According to PBEsol ΔSCF on r²SCAN+rVV10 geometries, a surface Ir atom (bonded to 9 Ir, and to Cl of the adsorbate; level with the adsorbate-free surface's top heavy atom; one of 3 alike) beside reacted SiCl2 (split into ClSi (on Ir) and Cl (on Ir)) on bare Ir(111) surface (coverage 0.98 per nm²) (remark: its lab check passed, but had no case like this; other products may be lower) has an Ir 4f7/2 binding energy (referenced to the Fermi level, calibrated to one measured line) of 60.49 eV and a ΔE_B(Ir 4f7/2) relative to the substrate line of -0.31 eV.